- ordered TiSi0.5Ge0.5 (space group C2/m), (100) surface, film 6.5 angstroms in thickness: DFT-LDA (remark: doubtful: it includes the strain energy of another functional's geometry) surface energy 1.31 J/m2
- TiCrO4 (space group Pmn21), (100) surface, film 8.7 angstroms in thickness: r2SCAN meta-GGA (remark: doubtful: it includes the strain energy of another functional's geometry) surface energy 1.15 J/m2
- titanium monosilicide (space group Cmmm), (010) surface, film 10.5 angstroms in thickness: PW91 (remark: doubtful: it includes the strain energy of another functional's geometry) surface energy 1.12 J/m2
- ferroelectric orthorhombic zirconium oxide, (100) surface, film 5.3 angstroms in thickness: DFT (PBE) (remark: doubtful: it includes the strain energy of another functional's geometry) surface energy 1.08 J/m2 [experiment: ZrO2 (amorphous): mean surface energy 0.7 J/m² (surface enthalpy, derived from experimental data)]
- ilmenite-type LN, (0001) surface, film 9.5 angstroms in thickness: r2SCAN meta-GGA surface energy 0.33 J/m2
- Na4IrO4 (space group I4/m), (001) surface, 7.0 Å film: DFT (PBEsol) surface energy 0.51 J/m2
- Ni2Cu3Al5 (space group Cm), (010) surface, film 4.0 angstroms in thickness: DFT (PBEsol) surface energy 1.69 J/m2
- MnCo2Ni (space group Pmm2), (110) surface, film 8.2 angstroms in thickness: DFT-LDA (remark: doubtful: it includes the strain energy of another functional's geometry) surface energy 2.91 J/m2
- CdZnS2 (space group P3m1), (11-20) surface, 3.9 Å film: PBE+D4 (remark: doubtful: it includes the strain energy of another functional's geometry) surface energy 0.47 J/m2
- dimanganese antimonide (space group P4/nmm), (100) surface, film 5.8 angstroms in thickness: MACE-MPA-0 (machine-learned potential) (remark: not the ground state) surface energy 1.09 J/m2
- FeRu3 (space group P63/mmc), (0001) surface, film 10.4 angstroms in thickness: DFT-LDA (remark: doubtful: it includes the strain energy of another functional's geometry) surface energy 3.25 J/m2
- aluminium antimonide (space group Cmcm), (110) surface, film 8.4 angstroms in thickness: PET-OMat-S (machine-learned potential) surface energy 0.30 J/m2